DFT results

## tetragonal YHfSb (space group P4/nmm)
GGA-PBEsol results
density of states within about 0.2 eV of the Fermi level: 0.832 states/eV per atom
shear modulus (Hill average): 43.98 GPa
Young's modulus (Hill average): 114.1 GPa
elastic constant C11: 125.2 GPa
elastic constant C12: 86.93 GPa
elastic constant C13: 61.74 GPa

## tetragonal Ru₄Au₅ (space group I4/mmm)
r²SCAN results
energy of formation: 0.32 eV/atom

## tetragonal Fe₃N₂ (space group I4/mmm)
PBEsol+SOC results
net moment: 1.12 μB/atom

## monoclinic Na₂YBiO₄ (space group P2/m)
r²SCAN results
volume: 14.4 Å³/atom

## tetragonal Pb₄MgS₃Se₂ (space group I4mm), applied [100]–[001] shear of +4.5%
AM05 results
remark: doubtful: the cells may differ in a second way, such as a distortion that only some of them made, so their differences needn't come from the stated change
mean electron mass: 0.33 m_e

## laitakarite (Bi₄Se₃) (space group R3̄m), uniaxially strained by -2.4% along [0001]
r2SCAN+D3(BJ) results
mean transverse strain: 0.613 %

## SnZnSi2O6 (space group R3), on the lattice of SnZnGe2O6
N12-SX results
calculated band gap: 4.18 eV

## rhombohedral Ag₃AsO₃ (space group R3c), under biaxial strain of -0.75% in the (0001) plane
DFT-LDA results
hole mass (harmonic mean over directions): 1.179 m_e
energy relative to the unstrained cell: 0.539 meV/atom
mean in-plane stress, positive in tension: -0.893 GPa